A Si dangling bond (backed by two Si and one Ge, a model of the Pb1 centre) near the interface of SiO2 on Si0.75Ge0.25(001) strained to Si (1.0 Å into the Si0.75Ge0.25 from interface 1, total charge 0, reaction: Si-H + H2O → Si-OH + H2) was studied in HISS + transition-state theory with a kT/h prefactor (remark: one path at one site in one model; not checked against measurements), where its log10 of the ZPE-corrected forward rate constant in s⁻¹ at 125 °C equals -15.0 and its log10 of the ZPE-corrected forward rate constant in s⁻¹ at 400 °C equals -3.4. Within r2SCAN + transition-state theory with a kT/h prefactor, •Si≡(Ge,O,Si) dangling bond near the interface of the HfO2/SiO2/Si0.75Ge0.25(001) stack with the Si0.75Ge0.25 strained to Si (0.6 Å into the Si0.75Ge0.25 from interface 1, the upper (001) face of Si0.75Ge0.25 against SiO2, total charge 0, reaction: Si-H + NH3 → Si-NH2 + H2) (remark: one path at one site in one model; an end point may not be fully relaxed; not checked against measurements) is found to have a log10 of the ZPE-corrected forward rate constant in s⁻¹ at 125 °C of -32.6 and a log10 of the ZPE-corrected forward rate constant in s⁻¹ at 400 °C of -13.8. a regular Ga-O bond near the interface of amorphous Al2O3 on β-Ga2O3(-201) (1.8 Å into the β-Ga2O3 from interface 1, total charge 0, reaction: Ga-O + H2 → Ga-H + H-O) was studied in HSE06 + transition-state theory with a kT/h prefactor (remark: one path at one site in one model; the reactants have a lower arrangement; not checked against measurements), where its log10 of the ZPE-corrected forward rate constant in s⁻¹ at 125 °C equals -0.9 and its log10 of the ZPE-corrected forward rate constant in s⁻¹ at 400 °C equals 5.0. a Si dangling bond (backed by three Si) near the interface of HfO2 on Si(001) (0.6 Å into the Si from interface 1, the upper (001) face of Si against HfO2, total charge +1, reaction: Si-H + H in a bond of the channel → bare Si + H2) was studied in HISS + transition-state theory with a kT/h prefactor (remark: one path at one site in one model; the same calculation in HSE06 missed its lab check), where its log10 of the ZPE-corrected forward rate constant in s⁻¹ at 125 °C equals -21.7, its log10 of the ZPE-corrected forward rate constant in s⁻¹ at 400 °C equals -7.3, its base-10 logarithm of the reverse rate constant (s⁻¹) including zero-point energy at 125 °C equals -12.2 and its base-10 logarithm of the reverse rate constant (s⁻¹) including zero-point energy at 400 °C equals -1.7.